At the MACE-MPA-0 (machine-learned potential) level, ordered MnCo$_2$Si$_{0.5}$Ge$_{0.5}$ (P4/mmm) shows a mixing energy relative to MnCo$_2$Si and MnCo$_2$Ge in the Fm-3m structure of 1.090 meV atom⁻¹.